1. GeScSb3Te7 in P3m1: GGA-PBEsol (remark: doubtful: it includes the strain energy of another functional's geometry) formation energy from the elements -0.35 eV per atom
2. orthorhombic Ca-Zr-Pd-Pb compound CaZrPd₂Pb in #65: PET-OMAD-S (machine-learned potential) formation energy from the elements -0.60 eV per atom
3. orthorhombic chromium orthoniobate (CrNbO₄) in #65: GGA-PBEsol formation energy from the elements -2.43 eV per atom
4. tetragonal Ti₄CP in #119: SevenNet-l3i5 (machine-learned potential) formation energy from the elements -0.61 eV per atom
5. MoReS2Se2 in P-6m2: DFT-LDA formation energy from the elements -0.59 eV per atom
6. MnRuCo2Sn2 in P-3m1: GGA-PBEsol (remark: doubtful: it includes the strain energy of another functional's geometry) formation energy from the elements -0.06 eV per atom
7. high-temperature clinoenstatite (MgSiO3) in C2/c: DFT-LDA (remark: doubtful: it includes the strain energy of another functional's geometry) formation energy from the elements -3.19 eV per atom; vs experiment: MgSiO3 (enstatite (orthorhombic), Pbca): formation enthalpy = -1546.8 kJ/mol (298.15 K)
8. hexagonal GaZn₃PAs₂ in #187: PET-OMAD-S (machine-learned potential) formation energy from the elements 0.00 eV per atom